First-principles data

HSE06+SOC predicts that the InxGa1−xAs (x = 0.4375)/In0.4375Al0.5625As0.0625P0.9375 heterojunction grown on GaAs(001) has an electron barrier from the first layer into the second of 0.474 eV, a hole barrier from the first layer into the second of 0.889 eV, a calculated first layer's gap of 0.784 eV and a calculated second layer's gap of 2.147 eV. r2SCAN+rVV10 gives the Au(110)–ML SnSe interface a unrelaxed work of separation of 1.080 J/m², a spacing of 2.542 Å, a work function of the contact of 4.972 eV and a change of vacuum level on adding the sheet of -0.780 eV. r2SCAN gives crystalline Sc deposited on amorphous HfO2, with 2 interfacial O atoms per nm² (remark: a learned potential made the glass) a work function of the parted electrode of 3.345 eV and a unrelaxed work of separation of 4.549 J/m². dielectric-dependent PBE0 predicts that an amorphous P2Zr2O9/GaAs stack (remark: a learned potential made the glass; this method failed its lab check) has a calculated insulator gap of 7.615 eV.